Calculated properties

We ran vdW-DF2 on a neutral zirconium monovacancy (V<sub>Zr</sub>) in monoclinic ZrTiN in No. 12 (36-atom cell, chemical potentials of the pure elements) (remark: doubtful: it includes the strain energy of another functional's geometry) and found that its ΔE<sub>f</sub> is 2.8 eV.

We ran r2SCAN+rVV10 on VCo in Pm-3m and found that its magnetic moment per atom is 1.0 μ_B/atom.

We ran HSE06 hybrid DFT on a sulfur dopant on an oxygen site (S<sub>O</sub>) (next to 1 Ga and 1 Ta) in orthorhombic Ba<sub>4</sub>GaTaO<sub>8</sub> in No. 65 (site fraction 1/24) and found that its calculated largest spacing between adjacent energy levels near the Fermi level is 4.406 eV and its calculated energy of the lowest unoccupied state relative to the highest occupied state is 4.406 eV.

We ran AK13 on ZrS3 in P21/m and found that its calculated largest spacing between adjacent energy levels near the Fermi level is 1.902 eV and its calculated energy of the lowest unoccupied state relative to the highest occupied state is 1.902 eV. When ZrS3 (P21/m) is measured, the optical gap is 2.08 eV (ZrSe3 type, single crystal, indirect exciton gap, E perpendicular to b, optical absorption).

We ran HISS on monoclinic Mg<sub>5</sub>Rh<sub>6</sub>Bi in No. 12 and found that its near-Fermi-level density of states (DOS, window half-width ≈ 0.4 eV) is 0.260 states/eV per atom.

We ran PET-OMat-S (machine-learned potential) on hexagonal YZn<sub>2</sub>Ga in No. 194 (remark: without LO-TO splitting) and found that its ω<sub>max</sub>(Γ) is 186 cm-1.

We ran HSE06 hybrid DFT on a (001) film of Pd<sub>4</sub>Au<sub>3</sub> (approx. thickness: 10 Å, orientation: {110} (parent cubic basis), substitution: Ni for outermost Pd) and found that its work function Φ is 4.0 eV.

When a neutral indium antisite on the rhodium site (In<sub>Rh</sub>) in monoclinic RhIn<sub>4</sub> in No. 10 (30-atom cell, In-rich growth conditions) is calculated with HSE06 hybrid DFT (remark: doubtful: it includes the strain energy of another functional's geometry), the ΔE<sub>f</sub> is 0.7 eV.

When the (110) cubic GdCu surface in No. 221 (12.2 Å slab) is calculated with r2SCAN meta-GGA, the surface energy γ is 1.1 J m-2.

We ran optB88-vdW on a neutral indium antisite on the gallium site (In<sub>Ga</sub>) (site 2 of 5) in monoclinic InGa<sub>5</sub>P<sub>2</sub>As<sub>4</sub> in No. 8 (36-atom cell, chemical potentials of the pure elements) and found that its ΔE<sub>f</sub> is 0.4 eV.

We ran HSE06 hybrid DFT on Sr4SbAsBr2 in P21/m and found that its average distance d<sub>avg</sub> from As to the 6 nearest atoms is 3.083 angstrom.

When Al substituting for In in Ag5InSn in C2/c (1 in 4) is calculated with r2SCAN meta-GGA, the near-Fermi-level density of states (DOS, window half-width ≈ 0.4 eV) is 0.249 states/eV per atom.